Simulation summary

α-cristobalite SiO2(101) with 4.9 single silanols per nm², band of the umbrella of CH3 bonded to Ga (2 modes per cell) at the reacting site after the step Hf-O-H* + GaMe3 → Hf-O-GaMe2* + CH4 (earlier: HfCl4 binds at O-H and loses Cl as HCl, then H2O replaces the grafted group's Cl with OH, releasing HCl (three times)), 1.6 nm² cell
functional: r2SCAN+rVV10
remark: such values missed their lab check in r2SCAN+rVV10; the product may have lower forms
harmonic wavenumber (intensity-weighted mean): 1219 cm-1
harmonic wavenumber with D in place of H: 950 cm-1